Mn2Ca2LiP3 (space group Cmcm)
functional: LDA+U, by the generalised Bloch theorem
generalized Bloch theorem (GBT) stabilization energy of a spin spiral with respect to the lowest-energy collinear configuration: 6.1 meV per magnetic atom
spin-spiral period length 2π/q via the generalized Bloch theorem (GBT): 16 Å

GaFe3K4O8 (space group Cc)
functional: LDA+U, by the generalised Bloch theorem
generalized Bloch theorem (GBT) stabilization energy of a spin spiral with respect to the lowest-energy collinear configuration: 8.3 meV per magnetic atom

Mg2InRuO6 (space group R3)
functional: LDA+U, by the generalised Bloch theorem
generalized Bloch theorem (GBT) stabilization energy of a spin spiral with respect to the lowest-energy collinear configuration: 2.1 meV per magnetic atom
spin-spiral period length 2π/q via the generalized Bloch theorem (GBT): 15 Å